Calculated properties

a-W3Ir2; r2SCAN meta-GGA (remark: a learned potential made the glass); harmonic lattice specific heat CV at 500 K 0.131 J/(g K); harmonic lattice specific heat CV at 600 K 0.132 J/(g K)
a-Si20.4K12.2B8.2O59.2; r2SCAN+rVV10 (remark: a learned potential made the glass; the cells have voids); harmonic lattice specific heat CV at 100 K 0.355 J/(g K); harmonic lattice specific heat CV at 150 K 0.489 J/(g K); harmonic lattice specific heat CV at 200 K 0.596 J/(g K); harmonic lattice specific heat CV at 250 K 0.685 J/(g K); harmonic lattice specific heat CV at 300 K 0.760 J/(g K); harmonic lattice specific heat CV at 400 K 0.876 J/(g K)